{"formula": "AsAuLa", "sg": "P63/mmc", "xc": "TM", "formation energy [eV/atom]": -0.99}
{"formula": "Sr6AsP3", "sg": "Cm", "xc": "HSE06 hybrid DFT", "remark": "doubtful: it relaxed to a cell whose proportions differ from the given one's by over 8%", "formation energy [eV/atom]": -1.17}
{"formula": "S6Sn3Te2W", "sg": "P3m1", "xc": "MS0", "remark": "doubtful: it includes the strain energy of another functional's geometry", "formation energy [eV/atom]": -0.11}
{"formula": "CaLaNi", "sg": "I4mm", "xc": "r2SCAN meta-GGA", "formation energy [eV/atom]": -0.08}
{"formula": "AgInNi2", "sg": "P63/mmc", "xc": "DFT (PBEsol)", "formation energy [eV/atom]": 0.07}
{"formula": "AlW5", "sg": "P4/mmm", "xc": "r2SCAN meta-GGA", "formation energy [eV/atom]": 0.09}
{"formula": "AlAs7B3In3", "sg": "R3m", "xc": "MACE-MPA-0 (machine-learned potential)", "formation energy [eV/atom]": 0.16}
{"formula": "RhV", "sg": "Cmmm", "xc": "HSE06 hybrid DFT", "formation energy [eV/atom]": -0.58}
{"formula": "Mo3S4Se2", "sg": "Cm", "xc": "r2SCAN meta-GGA", "remark": "doubtful: it includes the strain energy of another functional's geometry", "formation energy [eV/atom]": -0.70}
{"formula": "MnSe2Zn", "sg": "R-3m", "xc": "r2SCAN meta-GGA", "remark": "not the ground state", "formation energy [eV/atom]": -0.70}
{"formula": "Al2PtRu", "sg": "P4/mmm", "xc": "optB88-vdW", "formation energy [eV/atom]": -0.92}
{"formula": "Al2BGa2Sb5", "sg": "R3m", "xc": "PET-OMAD-S (machine-learned potential)", "formation energy [eV/atom]": 0.08}